Within PBE, Fe4PtNi5 in P2/m (remark: doubtful: it includes the strain energy of another functional's geometry) is found to have a heat of formation of -0.05 eV/atom.
Within PBE+U, melilite-type MnEu₂Si₂O₇ is found to have a heat of formation of -3.18 eV/atom.